Calculated properties

crystal, space group, case, method, longest Hf–X distance (X = first-shell neighbor) [Å], relative volume change [%]
hafnium dioxide, Pca2₁, at 2.5 GPa, DFT (r2SCAN), 2.214, -1.054